{"formula": "HfTiSi₂C₄", "sg": "P3m1", "xc": "DFT-PBE", "mean electron mass [m_e]": 0.59}